Simulation summary

When an In atom (bonded to 6 O; 3.95 Å from the defect) at an O vacancy holding one H (charge -1; as H on metal; the missing O was bonded to 2 In and 1 Ga; nearest metals In at 1.4 Å, In at 1.9 Å, Ga at 2.2 Å, In at 3.4 Å and In at 3.4 Å) in a-In-Ga-O (cation ratio In:Ga = 2:1) is calculated with r²SCAN (remark: such values missed their lab check, which had only other elements; a learned potential made the glass; metals trap two of the electrons, and in HSE06 such forms are almost never as stable as charge +1; the sign means little, as η is near 1), the indium-115 quadrupolar coupling C_Q is 184 MHz and the electric-field-gradient (EFG) asymmetry η is 0.92.
We ran r2SCAN with semicore states on an In atom (bonded to 6 O at 2.09 to 2.50 Å) in a-In-Zn-O (cation ratio In:Zn = 2:1) (defect-free, quenched sample 1) (remark: such values missed their lab check, which had only other elements; a learned potential made the glass) and found that its indium-115 quadrupolar coupling C_Q is -285 MHz.
We ran LAK on r2SCAN geometries on an In atom (bonded to 5 O and 1 H; to 6 O without the defect; 2.30 Å from the defect) at an O vacancy holding two H (charge +2; as one H on metal and a hydroxyl; the missing O was bonded to 3 In and 1 Zn; nearest metals Zn at 1.7 Å, In at 2.2 Å, In at 2.3 Å, In at 2.5 Å and Zn at 3.0 Å) in InGaZnO4 in the amorphous phase (remark: such values missed their lab check, which had only other elements; a learned potential made the glass) and found that its indium-115 quadrupolar coupling C_Q is 216 MHz.
When an In atom (bonded to 5 O; to 6 O without the defect; 3.60 Å from the defect) at an O vacancy holding one H (charge -1; as H on metal; the missing O was bonded to 1 In, 1 Ga and 2 Zn; nearest metals Zn at 1.9 Å, Ga at 1.9 Å, Zn at 2.4 Å, In at 3.2 Å and Ga at 3.4 Å) in a-InGaZnO (In:Ga:Zn = 3:1:2) is calculated with r²SCAN (remark: such values missed their lab check, which had only other elements; a learned potential made the glass; it may ionize in a larger cell; metals trap two of the electrons, and in HSE06 such forms are almost never as stable as charge +1), the indium-115 quadrupolar coupling C_Q is 305 MHz and the electric-field-gradient (EFG) asymmetry η is 0.86.
When an In atom (bonded to 6 O at 2.16 to 2.23 Å) in a-In-Zn-O (cation ratio In:Zn = 1:3) (defect-free, quenched sample 2) is calculated with HSE06 on r2SCAN geometries (remark: such values missed their lab check, which had only other elements; a learned potential made the glass), the indium-115 quadrupolar coupling C_Q is -121 MHz.
We ran HSE06 on r2SCAN geometries on an In atom (bonded to 5 O; 2.58 Å from the defect) at interstitial H (charge +1; as a hydroxyl; nearest metals Ga at 2.5 Å, In at 2.6 Å, In at 2.6 Å, In at 2.9 Å and In at 2.9 Å) in a-In-Ga-O (cation ratio In:Ga = 1:2) (remark: such values missed their lab check, which had only other elements; a learned potential made the glass; includes a lasting rearrangement of the glass) and found that its indium-115 quadrupolar coupling C_Q is -358 MHz.
When an In atom (bonded to 6 O at 2.08 to 2.28 Å) in a-InGaZnO (In:Ga:Zn = 2:3:1) (defect-free, quenched sample 2) is calculated with r2SCAN with semicore states (remark: such values missed their lab check, which had only other elements; a learned potential made the glass), the indium-115 quadrupolar coupling C_Q is 208 MHz.
When an In atom (bonded to 6 O; 3.87 Å from the defect) at interstitial H (charge -1; as H on metal; nearest metals Ga at 1.6 Å, In at 2.5 Å, Ga at 3.0 Å, Ga at 3.2 Å and Ga at 3.5 Å) in a-In-Ga-O (cation ratio In:Ga = 1:5) is calculated with r²SCAN (remark: such values missed their lab check, which had only other elements; a learned potential made the glass; usually not the lowest form at this charge), the indium-115 quadrupolar coupling C_Q is 155 MHz and the electric-field-gradient (EFG) asymmetry η is 0.66.
When an In atom (bonded to 5 O; 3.96 Å from the defect) at an O vacancy holding one H (charge +1; as H on metal; the missing O was bonded to 3 In; nearest metals In at 2.0 Å, In at 2.3 Å, In at 2.4 Å, In at 3.1 Å and In at 3.6 Å) in a-InGaZnO (In:Ga:Zn = 10:1:1) is calculated with LAK on r2SCAN geometries (remark: such values missed their lab check, which had only other elements; a learned potential made the glass), the indium-115 quadrupolar coupling C_Q is 99 MHz.
When an In atom (bonded to 5 O; 3.45 Å from the defect) at interstitial H (charge +1; as a hydroxyl; nearest metals In at 2.7 Å, In at 2.7 Å, In at 2.9 Å, Ga at 2.9 Å and In at 3.0 Å) in a-In-Ga-O (cation ratio In:Ga = 1:1) is calculated with HSE06 on r2SCAN geometries (remark: such values missed their lab check, which had only other elements; a learned potential made the glass), the indium-115 quadrupolar coupling C_Q is 231 MHz.
When an In atom (bonded to 6 O; 3.75 Å from the defect) at interstitial H (charge -1; as H on metal; nearest metals In at 1.8 Å, In at 2.0 Å, In at 2.9 Å, In at 2.9 Å and In at 3.0 Å) in a-In-Zn-O (cation ratio In:Zn = 1:1) is calculated with r²SCAN (remark: such values missed their lab check, which had only other elements; a learned potential made the glass; usually not the lowest form at this charge), the indium-115 quadrupolar coupling C_Q is -132 MHz and the electric-field-gradient (EFG) asymmetry η is 0.31.
When an In atom (bonded to 6 O at 2.09 to 2.45 Å) in a-InGaZnO (In:Ga:Zn = 2:1:1) (defect-free, quenched sample 4) is calculated with HSE06 on r2SCAN geometries (remark: such values missed their lab check, which had only other elements; a learned potential made the glass), the indium-115 quadrupolar coupling C_Q is -175 MHz.
When an In atom (bonded to 5 O; to 6 O without the defect; 3.61 Å from the defect) at an O vacancy (charge +2; the missing O was bonded to 2 In and 2 Zn; nearest metals Zn at 1.8 Å, In at 2.3 Å, Zn at 2.9 Å, In at 2.9 Å and Zn at 3.2 Å) in amorphous In-Ga-Zn oxide (In:Ga:Zn = 2:1:2) is calculated with LAK on r2SCAN geometries (remark: such values missed their lab check, which had only other elements; a learned potential made the glass), the indium-115 quadrupolar coupling C_Q is -230 MHz.
We ran r²SCAN on an In atom (bonded to 4 O; to 5 O without the defect; 2.48 Å from the defect) at an O vacancy holding one H (charge +1; as H on metal; the missing O was bonded to 2 In and 1 Ga; nearest metals Ga at 1.8 Å, In at 2.6 Å, In at 2.6 Å, Ga at 2.9 Å and In at 3.6 Å) in a-In-Ga-O (cation ratio In:Ga = 3:1) (remark: such values missed their lab check, which had only other elements; a learned potential made the glass) and found that its indium-115 quadrupolar coupling C_Q is 244 MHz and its electric-field-gradient (EFG) asymmetry η is 0.81.
When an In atom (bonded to 5 O; to 6 O without the defect; 2.55 Å from the defect) at an O vacancy (charge +2; the missing O was bonded to 4 In; nearest metals In at 2.0 Å, In at 2.4 Å, In at 2.5 Å, In at 2.7 Å and In at 3.2 Å) in In2O3 in the amorphous phase is calculated with r²SCAN (remark: such values missed their lab check, which had only other elements; a learned potential made the glass; includes a lasting rearrangement of the glass), the indium-115 quadrupolar coupling C_Q is 322 MHz and the electric-field-gradient (EFG) asymmetry η is 0.30.
We ran LAK on r2SCAN geometries on an In atom (bonded to 5 O at 2.07 to 2.22 Å) in a-InGaZnO (In:Ga:Zn = 1:1:2) (defect-free, quenched sample 3) (remark: such values missed their lab check, which had only other elements; a learned potential made the glass) and found that its indium-115 quadrupolar coupling C_Q is -166 MHz.
When an In atom (bonded to 6 O; 3.80 Å from the defect) at an O vacancy (charge 0; the missing O was bonded to 4 Zn; nearest metals Zn at 1.5 Å, Zn at 1.8 Å, Zn at 2.0 Å, Zn at 2.4 Å and Zn at 3.2 Å) in a-In-Zn-O (cation ratio In:Zn = 1:5) is calculated with HSE06 on r2SCAN geometries (remark: such values missed their lab check, which had only other elements; a learned potential made the glass), the indium-115 quadrupolar coupling C_Q is -193 MHz.
When an In atom (bonded to 5 O at 2.05 to 2.23 Å) in amorphous In-Ga-Zn oxide (In:Ga:Zn = 5:1:3) (defect-free, quenched sample 3) is calculated with HSE06 on r2SCAN geometries (remark: such values missed their lab check, which had only other elements; a learned potential made the glass), the indium-115 quadrupolar coupling C_Q is -173 MHz.
When an In atom (bonded to 6 O; 3.45 Å from the defect) at interstitial H (charge -1; as H on metal; nearest metals Zn at 1.6 Å, In at 1.9 Å, In at 2.4 Å, In at 3.1 Å and In at 3.2 Å) in a-InGaZnO (In:Ga:Zn = 4:2:3) is calculated with HSE06 on r2SCAN geometries (remark: such values missed their lab check, which had only other elements; a learned potential made the glass; usually not the lowest form at this charge; includes a lasting rearrangement of the glass), the indium-115 quadrupolar coupling C_Q is -134 MHz.
When an In atom (bonded to 5 O; 2.24 Å from the defect) at an O vacancy (charge +2; the missing O was bonded to 2 In and 2 Zn; nearest metals In at 2.2 Å, In at 2.3 Å, Zn at 2.4 Å, Zn at 2.8 Å and Zn at 3.0 Å) in amorphous In-Ga-Zn oxide (In:Ga:Zn = 3:1:1) is calculated with r²SCAN (remark: such values missed their lab check, which had only other elements; a learned potential made the glass; the sign means little, as η is near 1), the indium-115 quadrupolar coupling C_Q is -387 MHz and the electric-field-gradient (EFG) asymmetry η is 0.90.